formula & system & theory & remark & isotropic component of the aluminum-27 hyperfine interaction [MHz] & axial part b of the aluminum-27 hyperfine interaction (A∥ = A_iso + 2b) [MHz] \\
\hline
AlN & Ge substitutional on Al neighboring a N vacancy, charge -1, spin 1/2, about Cs symmetry, nucleus: Al with 4 N at 1.89 to 1.90 Å, 3.27 Å from the atom with the most spin, mean of 2 alike & DD-PBE0 on HSE06 geometries & this charge is never the stable one; the isotropic part lacks core polarization & 17.5 & 1.17 \\